Calculated properties

compound; case; theory; r(Fe-O) (center to ligand) [angstrom]; smallest angle between two Fe–O bonds at the same Fe atom [deg]; largest ∠O–Fe–O [deg]
gaseous Fe(acac)2; name: bis(acetylacetonato)iron; ωB97X-D3(BJ); 1.974; 91; 120